Simulation summary

GGA-PBE gives orthorhombic HInO₂ (Pmn2₁) (remark: without LO-TO splitting) a highest Γ-point phonon frequency of 2416 cm-1.
GGA-PBE gives t-ZrO₂ a static dielectric constant ε_0 of 92.2. Experiment gives it a static permittivity of 26 (tetragonal, ceramic, 298 K, at 100 kHz).
GGA-PBEsol gives monoclinic Ni₄SiGe₃ (Pm) (uniaxial strain ε = -1% along [010]) a largest Si–ligand distance in the first coordination shell of 2.427 Å and an average transverse strain of 0.478 %.
MACE-MPA-0 (machine-learned potential) predicts that Ru2Pd5Ge2Si2 (P3m1) has a formation energy of -0.34 eV atom⁻¹.
GGA-PBE gives cubic Ag₃CuI₄ (P4̄3m) (under biaxial strain of +2.4% in the (110) plane) a ρ of 5.328 g/cm3, an average nearest-neighbor distance of 2.750 Å, a smallest first-neighbour distance of silver of 2.883 Å, a largest Ag–ligand distance in the first coordination shell of 2.893 Å and a lattice strain Δd/d_0 of the (110) planes of -2.515 %.
GFN1-xTB (tight binding) gives W4S3Se5 (P3m1) a calculated E_g of 1.18 eV.
GGA-PBE predicts that cubic SnPb (Fm3̄m) (in the SnSb lattice) has a VRH Poisson's ratio of 0.404.
GGA-PBEsol gives hexagonal Cd₃Y₂Pb₃ (P6̄m2) a ρ of 8.638 g/cm3, an average nearest-neighbor distance of 3.055 Å, a lattice parameter a of 5.090 Å, a lattice parameter c of 9.737 Å and a mean first-shell distance at the Pb site of 3.317 Å.